amorphous oxide with a metal composition of In:Ga:Zn = 2:1:3, O atom (bonded to 2 In and 1 Ga; 3.08 Å from the defect) at an O vacancy holding one H (charge -1; as H on metal; the missing O was bonded to 2 In, 1 Ga and 1 Zn; nearest metals In at 2.1 Å, Zn at 2.1 Å, Ga at 2.1 Å, In at 2.2 Å and Zn at 3.3 Å); HSE06 on r2SCAN geometries (remark: such values missed their lab check; a learned potential made the glass; metals trap two of the electrons, and in HSE06 such forms are almost never as stable as charge +1; includes a lasting rearrangement of the glass); ¹⁷O C_Q 5.71 MHz